Simulation summary

- WGeV (#107): SevenNet-l3i5 (machine-learned potential) incompressibility 172 GPa